Calculated properties

Crystal; System; Functional; Remark; Result
amorphous SiCN:H with a hydrogen content of 39 at.% (simulation cell Si36N22C28H54); one H2O molecule, at the bottleneck of one simulation cell, centered 2 Å from the nearest atom of the unperturbed glass, shortest guest–host contact H···H 1.92 Å; r2SCAN on r2SCAN+rVV10 geometries; "not checked against measurements; the glass is a bond-switching model; for the intact gas, which may also react with the glass"; "energy barrier for permeation from the gas phase to the highest saddle point on the most favourable path through the glass -0.03 eV; E_TS − E_min for diffusion (TS: highest point of the easiest path through the glass, min: lowest-energy site) 0.29 eV"
non-crystalline SiO2 of normal mass density from a bond-switching simulation; one triplet O2 molecule, diffusion bottleneck in a single cell, Si9O9 ring, centred 1.98 Å from the closest atom of the pristine glass, closest O···O contact 2.49 Å; rev-vdW-DF2 on r2SCAN+rVV10 geometries; "the same calculation in r2SCAN+rVV10 missed its lab check on average over such films; the glass is a bond-switching model; the search can miss sites where the gas takes an electron or reacts"; "energy barrier for permeation from the gas phase to the highest saddle point on the most favourable path through the glass 0.82 eV; E_TS − E_min for diffusion (TS: highest point of the easiest path through the glass, min: lowest-energy site) 1.06 eV"
F-doped silicon oxide (SiOF) with 7 at.% F (amorphous Si36F8O68 model); one NH3 molecule, single-cell bottleneck in a ring containing 8 silicon and 8 oxygen atoms, center-to-nearest-atom distance 1.71 Å in the pristine glass, closest approach 2.15 Å between H and O; rev-vdW-DF2 on r2SCAN+rVV10 geometries; "not checked against measurements; the glass is a bond-switching model; a lower path may be missing"; "energy barrier for permeation from the gas phase to the highest saddle point on the most favourable path through the glass 0.54 eV; E_TS − E_min for diffusion (TS: highest point of the easiest path through the glass, min: lowest-energy site) 1.07 eV"
silicon oxycarbide (amorphous, 9 at% C, 0 at% H, model formula Si42C10O64); one H2 molecule; r2SCAN on r2SCAN+rVV10 geometries; "not checked against measurements; the glass is a bond-switching model"; "overall permeation barrier along the optimal minimum-energy path (MEP) through the glass, referenced to the isolated gas species (5-cell median) 0.22 eV; median percolation barrier for diffusion through 5 glass cells, each measured from its deepest site 0.26 eV"
amorphous SiCN:H with a hydrogen content of 21 at.% (simulation cell Si46N32C26H28); one CH4 molecule, at the bottleneck of one cell, ring of 8 Si, 4 C and 4 N atoms, centered 1.51 Å from the nearest atom of the unperturbed glass, shortest contact H–H 1.81 Å; r2SCAN on r2SCAN+rVV10 geometries; "not checked against measurements; the glass is a bond-switching model; for the intact gas, which may also react with the glass"; "energy barrier for permeation from the gas phase to the highest saddle point on the most favourable path through the glass 2.74 eV; E_TS − E_min for diffusion (TS: highest point of the easiest path through the glass, min: lowest-energy site) 2.85 eV"
organosilicate glass (SiCOH) with two methyl groups to three Si (modelled as Si27C18O45H54); one triplet O2 molecule, at one cell's bottleneck, centred 1.87 Å from the nearest atom of the undisturbed glass, closest contact O to H 2.54 Å; rev-vdW-DF2 on r2SCAN+rVV10 geometries; "not checked against measurements; the glass is a bond-switching model; the search can miss sites where the gas takes an electron or reacts; what the saddle joins is unconfirmed"; "energy barrier for permeation from the gas phase to the highest saddle point on the most favourable path through the glass 0.01 eV; E_TS − E_min for diffusion (TS: highest point of the easiest path through the glass, min: lowest-energy site) 0.15 eV"
Si36O75H6 model of amorphous SiO2 with a 1:6 OH-to-Si ratio; one Kr atom, in a ring of 10 Si and 10 O atoms at the bottleneck of a single cell, with a closest contact of 2.52 Å (Kr–H), centered 0.55 Å from the nearest atom in the unperturbed amorphous structure; rev-vdW-DF2 on r2SCAN+rVV10 geometries; "not checked against measurements; the glass is a bond-switching model"; "energy barrier for permeation from the gas phase to the highest saddle point on the most favourable path through the glass 2.23 eV; E_TS − E_min for diffusion (TS: highest point of the easiest path through the glass, min: lowest-energy site) 2.50 eV"
amorphous SiOCN with 11% H (modelled as Si40O40N18C10H14); one Xe atom, at one cell's bottleneck, in a ring of 8 Si, 1 C, 2 N and 5 O atoms, centred 2.14 Å from the nearest atom of the undisturbed glass, closest contact Xe to H 2.49 Å; r2SCAN+rVV10; "not checked against measurements; the glass is a bond-switching model"; "energy barrier for permeation from the gas phase to the highest saddle point on the most favourable path through the glass 1.50 eV; E_TS − E_min for diffusion (TS: highest point of the easiest path through the glass, min: lowest-energy site) 1.71 eV; ΔZPE (permeation barrier) 0.02 eV"
vitreous Al2O3; one H2O molecule, single-cell bottleneck, center-to-nearest-atom distance 1.7 Å in the pristine glass, closest approach 1.87 Å between H and O; r2SCAN+rVV10; "not checked against measurements; a learned potential made the glass; for the intact gas, which may also react with the glass; the gas reacts beyond the saddle; a lower path may be missing"; "energy barrier for permeation from the gas phase to the highest saddle point on the most favourable path through the glass 1.99 eV; E_TS − E_min for diffusion (TS: highest point of the easiest path through the glass, min: lowest-energy site) 3.22 eV; ΔZPE (permeation barrier) 0.16 eV"
amorphous TiO2; one H2O molecule, at one cell's bottleneck, in a ring of 5 Ti and 5 O atoms, centred 1.6 Å from the nearest atom of the undisturbed glass, closest contact H to O 1.48 Å; r2SCAN on r2SCAN+rVV10 geometries; "not checked against measurements; a learned potential made the glass; bonds of the glass change; for the intact gas, which may also react with the glass; a lower path may be missing"; "energy barrier for permeation from the gas phase to the highest saddle point on the most favourable path through the glass 1.81 eV; E_TS − E_min for diffusion (TS: highest point of the easiest path through the glass, min: lowest-energy site) 2.24 eV"
organosilicate glass (SiCOH) with CH2 as a quarter of its bridges (modelled as Si32C16O48H32); one CO molecule, at one cell's bottleneck, in a ring of 8 Si, 2 C and 6 O atoms, centred 2.13 Å from the nearest atom of the undisturbed glass, closest contact O to H 2.21 Å; rev-vdW-DF2 on r2SCAN+rVV10 geometries; "not checked against measurements; the glass is a bond-switching model"; "energy barrier for permeation from the gas phase to the highest saddle point on the most favourable path through the glass 0.92 eV; E_TS − E_min for diffusion (TS: highest point of the easiest path through the glass, min: lowest-energy site) 1.23 eV"
vitreous Al2SiO5; one triplet O2 molecule, at one cell's bottleneck, in a ring of 2 Al, 3 Si and 5 O atoms, centred 1.64 Å from the nearest atom of the undisturbed glass, closest contact O to Al 2.01 Å; rev-vdW-DF2 on r2SCAN+rVV10 geometries; "not checked against measurements; a learned potential made the glass; the search can miss sites where the gas takes an electron or reacts"; "energy barrier for permeation from the gas phase to the highest saddle point on the most favourable path through the glass 2.57 eV; E_TS − E_min for diffusion (TS: highest point of the easiest path through the glass, min: lowest-energy site) 2.04 eV"
B- and P-doped silica glass with B:P:Si = 3:2:14 (simulated as Si28B6P4O75); one triplet O2 molecule, at one cell's bottleneck, in a ring of 7 Si, 1 B, 3 P and 11 O atoms, centred 2.42 Å from the nearest atom of the undisturbed glass, closest contact O to O 2.57 Å; r2SCAN+rVV10; "not checked against measurements; the glass is a bond-switching model; the search can miss sites where the gas takes an electron or reacts"; "energy barrier for permeation from the gas phase to the highest saddle point on the most favourable path through the glass 0.28 eV; E_TS − E_min for diffusion (TS: highest point of the easiest path through the glass, min: lowest-energy site) 0.59 eV; ΔZPE (permeation barrier) 0.04 eV"
Si40C44H60 model of a-SiC:H at 42 at% H; one NH3 molecule, one supercell's bottleneck, ring window of 9 Si + 9 C atoms, centered 1.63 Å from the nearest atom of the guest-free host, minimum contact distance d(H–H) = 1.81 Å; rev-vdW-DF2 on r2SCAN+rVV10 geometries; "not checked against measurements; the glass is a bond-switching model"; "energy barrier for permeation from the gas phase to the highest saddle point on the most favourable path through the glass 1.32 eV; E_TS − E_min for diffusion (TS: highest point of the easiest path through the glass, min: lowest-energy site) 1.82 eV"
phosphosilicate glass with one P to eight Si (modelled as Si32P4O74); one triplet O2 molecule, at one cell's bottleneck, centred 2.11 Å from the nearest atom of the undisturbed glass, closest contact O to O 2.49 Å; PBE0-D3(BJ) on r2SCAN+rVV10 geometries; "not checked against measurements; the glass is a bond-switching model; the search can miss sites where the gas takes an electron or reacts"; "energy barrier for permeation from the gas phase to the highest saddle point on the most favourable path through the glass 0.66 eV; E_TS − E_min for diffusion (TS: highest point of the easiest path through the glass, min: lowest-energy site) 0.90 eV"
vitreous ZrO2; one Kr atom, single-cell bottleneck in a ring containing 5 zirconium and 5 oxygen atoms, center-to-nearest-atom distance 1.12 Å in the pristine glass, closest approach 2.48 Å between Kr and O; r2SCAN+rVV10; "not checked against measurements; a learned potential made the glass; bonds of the glass change; one of the path's saddles is unconfirmed, so the barrier may be too low; a lower path may be missing"; "energy barrier for permeation from the gas phase to the highest saddle point on the most favourable path through the glass 5.92 eV; E_TS − E_min for diffusion (TS: highest point of the easiest path through the glass, min: lowest-energy site) 4.31 eV; ΔZPE (permeation barrier) 0.03 eV"
vitreous ZrSiO4; one He atom, at one supercell's bottleneck, ringed by 3 Zr, 2 Si and 5 O atoms and centred 1.99 Å from the nearest atom of the empty host, with a closest He–O contact of 2.15 Å; PBE0-D3(BJ) on r2SCAN+rVV10 geometries; "the same calculation in r2SCAN+rVV10 missed its lab check on average over such films; a learned potential made the glass"; "energy barrier for permeation from the gas phase to the highest saddle point on the most favourable path through the glass 0.68 eV; E_TS − E_min for diffusion (TS: highest point of the easiest path through the glass, min: lowest-energy site) 0.72 eV"
amorphous Si4O5N2; one N2 molecule, at one cell's bottleneck, in a ring of 7 Si, 3 N and 4 O atoms, centred 2.13 Å from the nearest atom of the undisturbed glass, closest contact N to O 2.53 Å; r2SCAN on r2SCAN+rVV10 geometries; "not checked against measurements; a learned potential made the glass"; "energy barrier for permeation from the gas phase to the highest saddle point on the most favourable path through the glass 1.43 eV; E_TS − E_min for diffusion (TS: highest point of the easiest path through the glass, min: lowest-energy site) 1.25 eV"
organosilicate glass (SiCOH) with one methyl group to three Si (modelled as Si30C10O55H30); one CH4 molecule; rev-vdW-DF2 on r2SCAN+rVV10 geometries; "not checked against measurements; the glass is a bond-switching model; in some cells a lower path may be missing"; "overall permeation barrier along the optimal minimum-energy path (MEP) through the glass, referenced to the isolated gas species (5-cell median) 0.64 eV; median percolation barrier for diffusion through 5 glass cells, each measured from its deepest site 0.95 eV"
vitreous Si2N2O; one N2 molecule, within a ring of 5 Si, 4 N and 1 O at a single cell's bottleneck, centred 1.04 Å from the nearest atom of the undeformed glass, tightest contact 2.19 Å from N to O; rev-vdW-DF2 on r2SCAN+rVV10 geometries; "not checked against measurements; a learned potential made the glass; for the intact gas, which may also react with the glass"; "energy barrier for permeation from the gas phase to the highest saddle point on the most favourable path through the glass 6.38 eV; E_TS − E_min for diffusion (TS: highest point of the easiest path through the glass, min: lowest-energy site) 6.04 eV"
a-Si:H with 10 at.% H (H12Si108 model); one CH4 molecule, single-cell bottleneck, center-to-nearest-atom distance 1 Å in the pristine glass, closest approach 2.10 Å between H and Si; rev-vdW-DF2 on r2SCAN+rVV10 geometries; "not checked against measurements; a learned potential made the glass; bonds of the glass change; what the saddle joins is unconfirmed; the barrier is only a lower bound for its path; one of the path's saddles is unconfirmed, so the barrier may be too low; a lower path may be missing"; "energy barrier for permeation from the gas phase to the highest saddle point on the most favourable path through the glass 4.56 eV; E_TS − E_min for diffusion (TS: highest point of the easiest path through the glass, min: lowest-energy site) 4.88 eV"
SiBCN glass (H atomic fraction 8%, model stoichiometry Si28B24N54C8H10); one He atom, at the bottleneck window of one cell, a ring made up of 3 Si, 4 B, 1 C and 6 N, centered 1.46 Å from the nearest atom of the guest-free glass, shortest contact r(He···H) = 1.74 Å; PBE0-D3(BJ) on r2SCAN+rVV10 geometries; "not checked against measurements; the glass is a bond-switching model"; "energy barrier for permeation from the gas phase to the highest saddle point on the most favourable path through the glass 0.42 eV; E_TS − E_min for diffusion (TS: highest point of the easiest path through the glass, min: lowest-energy site) 0.47 eV"
amorphous AlN; one Ar atom, at one cell's bottleneck, in a ring of 5 Al and 5 N atoms, centred 1.34 Å from the nearest atom of the undisturbed glass, closest contact Ar to Al 2.21 Å; r2SCAN+rVV10; "not checked against measurements; a learned potential made the glass; bonds of the glass change; a lower path may be missing"; "energy barrier for permeation from the gas phase to the highest saddle point on the most favourable path through the glass 7.37 eV; E_TS − E_min for diffusion (TS: highest point of the easiest path through the glass, min: lowest-energy site) 5.17 eV; ΔZPE (permeation barrier) 0.04 eV"
vitreous TiSi2O6; one H2 molecule; rev-vdW-DF2 on r2SCAN+rVV10 geometries; "not checked against measurements; a learned potential made the glass"; overall permeation barrier along the optimal minimum-energy path (MEP) through the glass, referenced to the isolated gas species (5-cell median) 0.43 eV